Simulation summary

cubic Ni₆BBi₂ (space group Fm3̄m, cubic), +0.5% uniaxial strain along [110] by PET-OMAD-S (machine-learned potential) -> total energy per atom referenced to zero strain -0.144 meV atom⁻¹, uniaxial stress (tension positive) -0.019 GPa